First-principles data

HSE06 on r²SCAN geometries run on a-InGaZnO4, Zn atom (bonded to 4 O; to 5 O without the defect; 2.38 Å from the defect) at an O vacancy (charge +2; the missing O was bonded to 2 In, 1 Ga and 1 Zn; nearest metals Ga at 2.2 Å, Zn at 2.4 Å, In at 2.4 Å, In at 3.0 Å and Zn at 3.4 Å) (remark: such values missed their lab check; a learned potential made the glass) finished: quadrupole coupling C_Q of ⁶⁷Zn = -20.9 MHz